First-principles data

At the PBE+D3(BJ) level, Ti2CS2 in I4/mmm, tetragonal (at p = 6 GPa) (remark: doubtful) shows an electronic density of states near the Fermi level (within about 0.2 eV) of 0.288 states/eV per atom.